DFT results

Compound; System; Functional; Remark; Cu 2p3/2 BE shift from the substrate signal [eV]
clean (111)-oriented Cu2O surface; "surface Cu atom (bonded to O, and to O of the adsorbate; 0.6 Å below the adsorbate-free surface's top heavy atom) beside intact adsorbed HCOOH, at a coverage of 0.81/nm²"; PBEsol ΔSCF on r2SCAN+rVV10 geometries; "its lab check passed, but had no case like this; another termination may be more stable; the surface is metastable, as it has a lower form; partly dissociated, with a bond stretched by over 18%; includes a rearrangement of the slab; less sure for a transition metal in a compound"; 0.22